crystal, system, method, remark, isotropic ⁷³Ge hyperfine coupling a [MHz], axial ⁷³Ge hyperfine coupling b (A∥ = a + 2b) [MHz]
diamond-cubic germanium, "S_{Ge}–Bi_{Ge} pair, at the measured lattice, charge 0, spin 1/2, about Cs symmetry, nucleus: Ge with 3 Ge at 2.44 to 2.47 Å and 1 S at 2.67 Å, with the most spin", hybrid DFT (HSE06), this charge is never the stable one; sensitive to the k-mesh; the isotropic part lacks core polarization, -226, -15.2
rutile germanium oxide, "V_{O}–Ga_{Ge} pair, charge 0, spin 1/2, about Cs symmetry, nucleus: Ge with 6 O at 1.88 to 1.90 Å, 3.41 Å from the atom with the most spin", hybrid DFT (HSE06), this charge is never the stable one; the isotropic part lacks core polarization, -37.8, -1.23